Calculated properties

Pd2Y2O7 in Fd-3m | r2SCAN meta-GGA | ΔHf -2.15 eV atom⁻¹
MnAl3Ge in Cmcm | r2SCAN meta-GGA | ΔHf -0.06 eV atom⁻¹
Al2ZnSe4 in P-42c | r2SCAN meta-GGA | ΔHf -0.90 eV atom⁻¹
V5Si3 in I4/mcm | r2SCAN meta-GGA | ΔHf -0.62 eV atom⁻¹ [measured: formation enthalpy -395 kJ/mol]
TiLi3RbS4 in R3m | HSEsol | ΔHf -1.49 eV atom⁻¹
K4OCNBr3 in Pnma | SCAN | ΔHf -1.60 eV atom⁻¹
Mn2BeF6 in Pnma | r²SCAN+U | ΔHf -3.12 eV atom⁻¹
Ag2FeMg in Fm-3m | r2SCAN meta-GGA | ΔHf 0.17 eV atom⁻¹
NaSrNi2Ti8N12 in C2/m | r2SCAN meta-GGA | ΔHf -1.38 eV atom⁻¹
Sc4BN5 in P21 | r2SCAN meta-GGA | ΔHf -1.92 eV atom⁻¹
Sn3PtTa2 in Pmma | GGA-PBEsol | ΔHf -0.22 eV atom⁻¹
GeV3OS4 in P-1 | r²SCAN+rVV10 | ΔHf -1.23 eV atom⁻¹
Cu4MnC2S2 in P1 | r²SCAN+rVV10 | ΔHf -0.24 eV atom⁻¹
IrO3 in Fd-3m | r2SCAN meta-GGA | ΔHf -0.53 eV atom⁻¹
MgOs2O6 in P42/mnm | HSE06 hybrid DFT | ΔHf -1.40 eV atom⁻¹
UGd2O6 in Immm | r2SCAN meta-GGA | ΔHf -3.67 eV atom⁻¹
Ca2ScNbO6 in P21/c | r2SCAN meta-GGA | ΔHf -3.42 eV atom⁻¹
Sn3SbAs in P-3m1 | r²SCAN+rVV10 | ΔHf 0.04 eV atom⁻¹
RhMn2Ti in P4/mmm | r2SCAN meta-GGA | ΔHf -0.42 eV atom⁻¹
GaIrRh2Mn4 in I-4m2 | r2SCAN meta-GGA | ΔHf -0.38 eV atom⁻¹
RuAlO3 in P2/c | r2SCAN meta-GGA | ΔHf -2.06 eV atom⁻¹
ZnPdIrRuNiY in Pm | r2SCAN meta-GGA | ΔHf -0.34 eV atom⁻¹
HfCa4As4 in C2/m | r2SCAN meta-GGA | ΔHf -1.30 eV atom⁻¹
BaSrCu2S3 in Pnma | r2SCAN meta-GGA | ΔHf -1.46 eV atom⁻¹
MgTiB2O6 in R-3 | r²SCAN+U | ΔHf -2.97 eV atom⁻¹
AuSbS3 in Pmmm | r²SCAN+rVV10 | ΔHf 0.02 eV atom⁻¹
BiYO4 in P21/c | r2SCAN meta-GGA | ΔHf -2.17 eV atom⁻¹
Sn3InMgCs3 in P21/m | r2SCAN meta-GGA | ΔHf -0.34 eV atom⁻¹
NiPdF4 in P21/c | r2SCAN meta-GGA | ΔHf -1.82 eV atom⁻¹
ZnMn2SiS5 in P21 | r²SCAN+rVV10 | ΔHf -0.94 eV atom⁻¹
CuCa2Sb in Fm-3m | r²SCAN+rVV10 | ΔHf -0.61 eV atom⁻¹
Nb2MgSi in Pmc21 | r2SCAN meta-GGA | ΔHf -0.43 eV atom⁻¹